At the r²SCAN level, Ta3C [P2_1/m] shows a formation energy of -0.50 eV per atom.
At the r²SCAN level, InWO [P-1] shows a formation energy of -0.98 eV per atom.
According to r²SCAN, Ta3N4 [Amm2] has a formation energy of -1.27 eV per atom.
At the r²SCAN+rVV10 level, TaNb2Te5 [C2/m] shows a formation energy of -0.49 eV per atom.